DFT results

Compound & Case & Method & Remark & Harmonic vibrational frequency of the guest's highest mode with the glass atoms frozen [1/cm] & Harmonic wavenumber ν̃ of the 2nd highest guest mode in a rigid glass matrix [1/cm] & 3rd highest harmonic eigenfrequency of the guest with the glass immobilised [1/cm] & Rigid-host harmonic frequency ω of guest mode 4 (in descending order of frequency) [1/cm] & Rigid-host harmonic frequency ω of guest mode 5 (in descending order of frequency) [1/cm] \\
\hline
SiO$_{2}$ glass & one triplet O2 molecule, at one cell's bottleneck, in a ring of 8 Si and 8 O atoms, centred 2.06 Å from the nearest atom of the undisturbed glass, closest contact O to O 2.56 Å, at the transition state & r²SCAN+rVV10 & a learned potential made the glass; the search can miss sites where the gas takes an electron or reacts & 1630 & 250 & 230 & 190 & 140 \\